DFT results

the monoclinic Zr2CoNiGeSb(101) surface (space group No. 11) was studied in r2SCAN, where its work function equals 3.6 eV.

the cubic Ta-Mo compound TaMo3(110) surface (space group No. 225) was studied in r2SCAN, where its work function equals 4.6 eV.

The (001) surface of YAsSe (space group Cmce) was studied in r2SCAN, where its work function equals 5.7 eV.

the tetragonal Li-Nb-Ga compound LiNbGa2(211) surface (space group No. 123) was studied in r2SCAN, where its work function equals 3.9 eV.